Computed values

1. Fm-3m Co2MnSi(110) on Fm-3m Co2FeAl(110): r2SCAN+rVV10 shortest distance across 2.37 Å, contact potential -0.0851 eV